DFT results

bixbyite In2O3 (space group Ia-3, #206), vacancy–Ti defect pair (VIn–TiIn), charge -1, spin 1/2, on the In site with 6 O at a mean 2.18 Å and the In site with 6 O at a mean 2.19 Å, about C1 symmetry, nucleus: O with 4 In at 2.17 to 2.25 Å, 2.72 Å from the atom with the most spin
functional: HSE06
remark: this charge is never the stable one
net p spin on the atom (in its PAW sphere): 0.044 electrons

substitutional W impurity at a lattice site 4.4 Å beneath the (111) surface of Ir
functional: rev-vdW-DF2
height of W above the clean surface's top atoms: -4.39 Å
displacement of W from the lattice site: 0.01 Å
distance from W to the nearest Ir: 2.70 Å
Bader charge of W: 1.22 e
largest displacement of a host atom: 0.04 Å

single Li atom on suspended single-layer 1T-SnS2 with one V_S in the top face, binding site reached from above the sheet
functional: r2SCAN+rVV10
remark: this method missed its lab check
height above the sheet's mid-plane: 2.65 Å

H-covered Ge(001)-2×1, with its top layer of Si, band of the scissor of SiH2 bonded to two Ge (2 modes per cell) at the reacting site before the step H* + H* → H2(g) (with both atoms from the first of two neighbouring top atoms that aren't dimerised (SiH-H and SiH-H); each site atom also has an outer H), cell area 2.6 nm²
functional: rev-vdW-DF2
harmonic wavenumber (intensity-weighted mean): 878 cm-1

cyclo-CH2CHCHCHCHCH_ads at the Mo(110) surface
functional: r2SCAN+rVV10//rev-vdW-DF2
remark: the same calculation in rev-vdW-DF2 missed its lab check
formation energy (against CH4(g) and H2(g)): 4.53 eV

TiF3* on Al-terminated Al3Ti(110)
functional: rev-vdW-DF2
shortest bond from adsorbate Ti to surface Ti: 2.58 Å
shortest bond from adsorbate Ti to surface Al: 2.81 Å
shortest bond from adsorbate F to surface Al: 1.85 Å
longest Ti-F bond length within the adsorbate: 2.04 Å

breaking of the Si-N bond by F⁻(aq) in silicon nitride modeled as the cluster Si(NH2)(OH)2-NH2, explicit solvation by 3 further H2O, 1 mol dm⁻³ etchant, by an associative mechanism
functional: PBE0-D3(BJ)/SMD//B3LYP-D4
remark: this method missed its lab check
Gibbs energy of the reactant complex relative to the separated reactants (25 °C): 14.4 kJ/mol
Gibbs energy of the first transition state relative to the separated reactants (Si-F forms, 25 °C): 58.7 kJ/mol
Gibbs energy of the first intermediate relative to the separated reactants (adduct, 25 °C): 36.4 kJ/mol
Gibbs energy of the second transition state relative to the separated reactants (H transfer, 25 °C): 42.0 kJ/mol
Gibbs energy of the second intermediate relative to the separated reactants (adduct, 25 °C): 30.8 kJ/mol
Gibbs energy of the third intermediate relative to the separated reactants (adduct, 25 °C): 24.8 kJ/mol

noncentrosymmetric orthorhombic Pca2₁ polymorph of HfO2, no applied stress or strain
functional: r2SCAN+rVV10
volume per cation site: 33.10 Å³
mean polar displacement of the anions from their fluorite sites: 0.287 Å

Sc at a (11-21)[1-100] STGB in hcp Ru, solute coverage of 1.19 nm⁻²
functional: r²SCAN
remark: this method missed its lab check
segregation energy from its most stable site in bulk Ru (negative if bound) (most stable site): -0.58 eV

a-SiO2 (4.1 OH/nm²), band of the O-H stretch of hydrogen-bonded OH bonded to Si (one mode per cell) at the reacting site before the step O-H* + Si(nPr)(OMe)3 → O-Si(nPr)(OMe)2* + MeOH, cell area 1.5 nm²
functional: PBEsol
remark: not checked against measurements; one small patch, and a learned potential made the glass; rough, from few k-points
infrared intensity (per cell, summed over both in-plane directions): 720 km/mol

a-SiOCN containing 11 at.% H (Si40O40N18C10H14 cell), reaction Si-O + HF → Si-F + H-O of one molecule with one Si-O bond, at one 1.63 Å bond picked as typical, with the attacked Si bonded to 2 O, 1 N and 1 C, and the leaving O to 2 Si at an angle of 126° to the bond, in the product
functional: r2SCAN+rVV10
remark: the glass is a bond-switching model; the attacked bond doesn't fully break
Bader charge of the attacked Si: 3.10 e
Bader charge of the leaving O: -1.55 e
Bader charge of the molecule's F: -0.86 e
Bader charge of the transferred H: 0.69 e

N at the Σ13 (431) symmetric tilt grain boundary about [-111] in fcc Cu, one impurity atom per 0.98 nm²
functional: RPBE
remark: only its sign in r2SCAN was checked against measurements
Rice-Wang change in the work of separation per solute atom (negative if embrittling) (solute left where the cleavage finds it): -0.20 eV

bare TiN(100) versus amorphous Al2O3 with 7.2 OH per nm², initial uptake of bis(ethylbenzene)molybdenum after the inhibitor bis(dimethylamino)dimethylsilane (100 Pa; a layer with a one-molecule gap in each cell wherever it stays), p_precursor = 10 Pa
functional: transition-state theory on r2SCAN+rVV10 (no better than guessing on published processes)
remark: this method missed its lab check on sticking probabilities; first steps on ideal surfaces, not a film's selectivity; one patch of a glass that a learned potential made; the limits are for a further step that takes 1 s or no time; the slab has a lower form; this approach missed its lab check on selectivity; uptake on TiN(100) is rough
lower limit of log10 of the uptake rate on TiN(100) over that on Al2O3 (150 °C): 0.0
upper limit of log10 of the uptake rate on TiN(100) over that on Al2O3 (150 °C): 19.5

gaseous FeI2(CO), name: carbonyldiiodoiron
functional: ωB97M-V without VV10//ωB97X-D3(BJ)
remark: not checked against measurements
mean static electronic polarizability: 17.5 Å³

Co(CH2CHCH2)(CO)2 adsorbed on (100)-oriented, Co/Si-terminated CoSi after prior adsorption of 3.8 CO per nm², surface cell area 1.56 nm²
functional: rev-vdW-DF2
remark: an adsorbed state may be short-lived
longest C-O bond length within the adsorbate: 1.18 Å

amorphous multicomponent oxide with In, Ga and Zn cations in a mole ratio of 3:1:2, In atom (bonded to 5 O at 2.07 to 2.26 Å), pristine, quenched model 2
functional: r2SCAN with semicore states
remark: such values missed their lab check, which had only other elements; a learned potential made the glass
quadrupole coupling C_Q of ¹¹⁵In: 263 MHz

P21/c HfO2 with N substituting on 3.12% of anion sites, charge-balanced by O vacancies at 1.56% site concentration, sharing the in-plane lattice of the polar phase's (111) film at -2% biaxial strain, in the orientation where its own energy is lowest, Hf32O61N2 computational cell
functional: r2SCAN+rVV10
remark: the monoclinic phase is strongly distorted
density: 10.207 g/cm³
effective polar phonon frequency: 317 cm-1

Rh2Sb (space group Pnma, #62), geometry optimized at the r²SCAN level, axis convention b < a < c
functional: HSE06
ballistic conductance per area (across the (111) plane): 0.315 ×10¹⁵ S/m²

Si, F–Bi defect pair (F_i–Bi_Si), charge 0, C3v symmetry, local vibrational mode: the only one, mainly a stretch of Si-F
functional: HSE06 at r2SCAN's lattice
harmonic wavenumber (64-site cell, one k-point): 577 cm-1

gaseous Fe(CO)4(OH2), name: aquatetracarbonyliron
functional: ωB97M-V//ωB97X-D3(BJ)
change in the cation's energy on relaxing from the neutral's geometry: -0.95 eV
change in the anion's energy on relaxing from the neutral's geometry (the anion is in loosely held pieces): -1.35 eV

free-standing ZrO2 slab (parent phase: polar orthorhombic Pca21, orientation: (100), cation layers: 6), top and bottom surfaces each with 2 adsorbed H2O per 26 Å² cell, polar direction c
functional: HSE06 on r2SCAN+rVV10 geometries
remark: this method missed its lab check; sensitive to the arrangement of H; the k-mesh can miss a band edge
ionisation energy (from the bulk band edge, mean of both faces): 7.02 eV

gaseous Mg(NH2)(NEt2)⁻, doublet, anion of: amido(diethylamido)magnesium
functional: ωB97X-D3(BJ)
zero-point energy: 4.385 eV

gaseous Ta(NH2)5⁺, doublet, cation of: pentaamidotantalum
functional: ωB97X-D3(BJ)
shortest Ta-N distance (center to ligand): 1.954 Å
longest Ta-N distance (center to ligand): 2.323 Å
smallest N-Ta-N angle: 80 degrees
largest N-Ta-N angle: 178 degrees

4H-SiC, Si-on-C antisite defect (SiC), 4H polytype, charge +1, spin 1/2, on the quasi-cubic site of C, about C1 symmetry, nucleus: Si with 3 C at 1.85 to 1.88 Å and 1 Si at 2.20 Å, 2.2 Å from the atom with the most spin
functional: DD-PBE0 on HSE06 geometries
remark: the isotropic part lacks core polarization
isotropic ²⁹Si hyperfine coupling a: 0.24 MHz
axial ²⁹Si hyperfine coupling b (A∥ = a + 2b): -13.6 MHz

a free-standing (-111) film of 5 cation layers cut from monoclinic (P21/c) Hf0.5Zr0.5O2, Hf and Zr in alternate planes, with 4 H2O taken up on each face per 44 Å² cell
functional: one-shot HSE06 on r2SCAN+rVV10 orbitals and geometries
remark: not checked against measurements; some molecules are loosely bound and turn easily; sensitive to the arrangement of H
change in ionisation energy from the bare film (from the bulk band edge, mean of both faces): -1.65 eV

Si0.5Ge0.5(100)-(2×1) bearing one H on each dimer atom, following adsorption of 3.3 HCl per square nanometre, removal of one surface atom as GeH2(g), 1.23 nm² surface cell
functional: rev-vdW-DF2//r2SCAN+rVV10
remark: not checked against measurements; a rebuilt layer, which a real surface needn't reach; an upper bound; one random arrangement of the alloy
removal energy (at the easiest site found, with any ligands taken from the surface): 2.47 eV

decomposition of surface-bound CH3C(CH3)NH2 to surface-bound CH3C(CH3)NH and hydrogen adatom on Rh(111)
functional: harmonic transition-state theory on optB88-vdW//rev-vdW-DF2
remark: the same calculation in rev-vdW-DF2 missed its lab check on barriers
log10 of the forward rate constant in s⁻¹ (200 °C): 1.0
log10 of the forward rate constant in s⁻¹ (300 °C): 3.1
log10 of the forward rate constant in s⁻¹ (400 °C): 4.6
log10 of the backward rate constant in s⁻¹ (300 °C, per site at unit coverages): 2.0

hydrogen interstitial (H_i) in amorphous In-Zn oxide with In:Zn = 5:1
functional: HSE06
remark: a learned potential made the glass; not checked against measurements; the RPA puts such levels lower in energy; some of its traps are shallow in r2SCAN, and may ionise in a larger cell
standard deviation over samples of the transition level (+1/-1, between each charge's most stable site): 0.24 eV

bare monoclinic WO3(001), reaction SiMe3(NMe2) → SiMe3* + NMe2* (dissociative adsorption), 1.08 nm² cell
functional: HSE06-D3(BJ)//r2SCAN+rVV10
remark: r2SCAN+rVV10 missed its lab check on barriers; the path was followed in a higher electronic state
activation barrier (from the adsorbed state): 2.07 eV
transition-state energy (relative to the separated reactants): 1.03 eV
overall barrier (largest rise from any state to a later one): 2.07 eV

dissociation of adsorbed RhF6 into adsorbed RhF5 and an adsorbed F atom on Si-terminated MnP-type RhSi(011) (axes b < a < c)
functional: r2SCAN+rVV10//rev-vdW-DF2
remark: the same calculation in rev-vdW-DF2 missed its lab check; it probably has a faster way to split
activation barrier from the adsorbed reactant: 0.15 eV
energy of the transition state relative to the gas-phase reactant: -6.71 eV

loss of one H atom from adsorbed CH3CH2CHC to the surface, forming CH3CHCHC* and H*, on Si-terminated WSi2(112) in the tetragonal phase
functional: optB88-vdW//rev-vdW-DF2
remark: the same calculation in rev-vdW-DF2 missed its lab check
activation barrier from the adsorbed reactant: 0.51 eV

amorphous multicomponent oxide with In, Ga and Zn cations in a mole ratio of 1:1:4, O atom (bonded to 1 In, 1 Ga and 2 Zn; 2.78 Å from the defect) at an O vacancy (charge +2; the missing O was bonded to 1 In and 3 Zn; nearest metals In at 2.0 Å, Zn at 2.4 Å, Zn at 2.4 Å, Zn at 2.5 Å and Zn at 3.1 Å)
functional: HSE06 on r2SCAN geometries
remark: such values missed their lab check; a learned potential made the glass
quadrupole coupling C_Q of ¹⁷O: 3.64 MHz